First-principles data

optB88-vdW//r2SCAN+rVV10 run on amorphous HfO2 with 6.7 OH per nm², reaction O-H* + Hf(OiPr)4 → O-Hf(OiPr)3* + iPrOH (Hf(OiPr)4 = tetraisopropoxohafnium) at a full inhibitor layer of bis(dimethylamino)dimethylsilane (bound by SiMe2(NMe2)2 + H* → SiC4H12N* + C2H7N; 1.7 per nm²), 1.19 nm² cell (remark: not checked against measurements; a surface atom is drawn up, over an unknown barrier; one patch of a glass that a learned potential made; the top may be a constrained point on the way into the layer) finished: ETS relative to the separated reactants = -0.09 eV, transition-state energy difference between the inhibited and uninhibited surfaces (inhibited − uninhibited, each at its best site) = 2.50 eV